Simulation summary

orthorhombic BaTiO3, substitutional Cl impurity at the O site, site 4e at 0.5 0.24 0.27
functional: HSE06 hybrid DFT
remark: further charges may be stable; By its imaginary polar vibration the perfect crystal would distort at 0 K, and these numbers are for the undistorted form
transition level ε(+/0) measured from the VBM: 3.36 eV
transition level ε(+/0) measured down from the CBM: 0.55 eV

stillwellite-type BaBPO5, O interstitial
functional: r2SCAN with HSE06 band edges
N_unpaired (q = +1): 1
N_unpaired (q = 0): 0.00
N_unpaired (q = -2): 0.00

orthorhombic GeS [Pnma], self-trapped hole
functional: r2SCAN+rVV10
remark: no self-trapped carrier was found
trapping energy E_trap: 0.00 eV

Ge, substitutional Sn atom neighboring O at an interstitial site
functional: HSE06 hybrid DFT
binding energy E_b for (Sn_Ge–O_i)× formed from Sn_Ge× + O_i× (positive if bound): -0.07 eV

Ti5Si4(1 0 0) surface [P4_12_12, tetragonal], Si termination above half a plane of Ti and Ti2Si
functional: r2SCAN meta-GGA
work function φ: 4.21 eV

Hf2PdSb3 [P-4m2], (100) surface, ending in half a plane of HfSb2 over HfPdSb
functional: r2SCAN meta-GGA
isotropic part of the surface stress tensor (positive for tension): 1.4 N/m

Zr4GaSi [I422], (100) surface, ending in 2 Zr over GaSi
functional: r2SCAN meta-GGA
surface energy per unit area: 2.37 J m⁻²

Sr2CaMoO6(1 0 0) surface [Pmmn, orthorhombic], half a plane of O termination above O, Sr2CaMoO2, O and 2 O
functional: r2SCAN meta-GGA
shift of the outer O atoms toward the vacuum, relative to the slab midplane: -0.50 Å

AgGaTeS(2 2 1) surface [Cc, monoclinic], AgS termination above AgGa2Te2S, from the bulk band edges
functional: r2SCAN+rVV10
VBM depth below vacuum: 5.43 eV

VFeP(2 1 0) surface [Pnma, orthorhombic], P termination above V
functional: r2SCAN meta-GGA
isotropic part of the surface stress tensor (positive for tension): 0.9 N/m

WMo2O6(1 0 0) surface [P4_2/mnm, tetragonal], O termination above 2 O
functional: r2SCAN+U
shift of the outer O atoms toward the vacuum, relative to the slab midplane: 0.06 Å

Ruddlesden–Popper Ba3Sn2O7, substitutional K impurity at the Ba site, site 4e at 0 0 0.19
functional: r2SCAN with HSE06 band edges
remark: further charges may be stable
transition level ε(0/-) measured from the VBM: 0.77 eV
transition level ε(0/-) measured down from the CBM: 2.77 eV

stannite Cu2ZnSiS4, H at an interstitial site, in the growth that favours it most
functional: r2SCAN with HSE06 band edges
formation energy ΔE_f with the Fermi level at the center of the bandgap: 2.07 eV

Ca5MgZn2(1 1 0) surface [I4/mcm, tetragonal], Ca4Zn2 termination above Zn
functional: r2SCAN meta-GGA
work function φ: 3.01 eV

CaMg2As2 [P-3m1, trigonal], H at an interstitial site, in the growth that favours it most
functional: r2SCAN with HSE06 band edges
formation energy at the VBM for charge state +1: 1.08 eV
formation energy at the VBM for charge state 0: 2.22 eV
formation energy at the VBM for charge state -1: 2.93 eV

cubic Y2O3, neutral vacancy on the Y sublattice, site 24d at 0.28 0 0.25, Y-rich
functional: r2SCAN meta-GGA
formation enthalpy: 13.90 eV

K3NdV2O8 [P21/m], (001) surface, ending in O (out of KVO2) over KVO (out of KVO2) and 2 O, from the bulk band edges
functional: r2SCAN meta-GGA
remark: 4f levels left out
VBM depth below vacuum: 7.25 eV

FeIn(BO3)2(01-12) surface [R-3, rhombohedral], half a plane of B2O2 termination above 2 O
functional: r2SCAN+U
height of occupied surface states above the valence-band maximum (VBM): 0.15 eV
isotropic part of the surface stress tensor (positive for tension): 1.2 N/m

rutile SnO2, H_i migration, charge state +1
functional: RPA+ on HSE06's orbitals
remark: this method missed its lab check
migration energy E_m parallel to [0 0 1]: 0.84 eV

h-BN [P6_3/mmc, hexagonal], Ti at an interstitial site, in the growth that favours it most
functional: r2SCAN+rVV10 with HSE06 band edges
formation energy at the VBM for charge state +3: 0.70 eV
formation energy at the VBM for charge state +2: 0.28 eV
formation energy at the VBM for charge state +1: 1.73 eV
formation energy at the VBM for charge state 0: 5.59 eV
formation energy at the VBM for charge state -2: 16.74 eV

monoclinic SiAs [C2/m, monoclinic], substitutional Ge impurity at the As site, site 4i at 0.33 0 0.33
functional: r2SCAN+rVV10 with HSE06 band edges
ZPL position for electron capture by a center of charge 0: 1.25 eV
relaxation energy for electron capture in charge state 0: 0.29 eV
mean phonon energy ħω for electron capture at q = 0: 29 meV
lower bound on the Huang–Rhys factor S for electron capture in charge state 0: 10.0
classical electron capture barrier ΔE_b (initial charge 0): 0.81 eV
peak emission energy E_em for electron capture at charge 0 (if radiative): 0.96 eV

ReB2-type WB2(10-10) surface, WB2 termination above WB2
functional: r2SCAN meta-GGA
isotropic part of the surface stress tensor (positive for tension): -3.4 N/m

BaF3(0 0 1) surface [Pmmn, orthorhombic], 2 F termination above Ba, from the bulk band edges
functional: r2SCAN meta-GGA
electron affinity χ: 6.83 eV

BaS2O7 [P-1, triclinic], substitutional N impurity at the O site, site 2i at 0.17 0.52 0.83
functional: r2SCAN with HSE06 band edges
ZPL position for electron capture by a center of charge 0: 4.51 eV
relaxation energy for electron capture in charge state 0: 1.59 eV
mean phonon energy ħω for electron capture at q = 0: 85 meV
classical electron capture barrier ΔE_b (initial charge 0): 1.34 eV
peak emission energy E_em for electron capture at charge 0 (if radiative): 2.92 eV
FWHM at 300 K of the luminescence from electron capture by a centre of charge 0: 0.90 eV

Sr2V2O7 [C2/m, monoclinic], substitutional Ni impurity at the vanadium site, in the growth that favours it most
functional: r2SCAN with HSE06 band edges
formation energy ΔE_f with the Fermi level at the center of the bandgap: 4.43 eV

olivine-type Mg2GeSe4, substitutional Sb impurity at the Ge site
functional: DD-RSH-CAM
transition level ε(+/0) measured from the VBM: 1.94 eV
transition level ε(+/0) measured down from the CBM: 0.99 eV
transition level ε(0/-) measured from the VBM: 2.11 eV
transition level ε(0/-) measured down from the CBM: 0.81 eV

TiTaC2 [P4/mmm, tetragonal], phosphorus dissolved at low concentration
functional: r2SCAN meta-GGA
remark: it replaces C; with a chemical potential of -0.82 eV for the replaced atom
solution enthalpy referenced to the pure solute element: 0.53 eV

LaMo2SbO9 [C2/c], (010) surface, ending in 2 Sb over 2 O, 2 O and 6 O
functional: r2SCAN meta-GGA
shift of the outer Sb atoms toward the vacuum, relative to the slab midplane: -0.17 Å

SiSe2 [I4/mcm, tetragonal], substitutional F impurity at the Se site, in the growth that favours it most
functional: r2SCAN+rVV10 with HSE06 band edges
formation energy ΔE_f with the Fermi level at the center of the bandgap: 1.70 eV

Sr2LaSbO6(0 0 1) surface [P2_1/c, monoclinic], O termination above O and LaSb, from the bulk band edges
functional: r2SCAN meta-GGA
VBM depth below vacuum: 5.40 eV

ordered Mg0.5Hg0.5S [P3m1, trigonal], substitutional Fe impurity at the Mg site, in the growth that favours it most
functional: r2SCAN with HSE06 band edges
formation energy at the VBM for charge state +1: -0.62 eV
formation energy at the VBM for charge state 0: 0.35 eV
formation energy at the VBM for charge state -1: 2.71 eV

ZnF2 [Pbcn], (011) surface, ending in F over Zn, from the bulk band edges
functional: r2SCAN meta-GGA
VBM depth below vacuum: 8.13 eV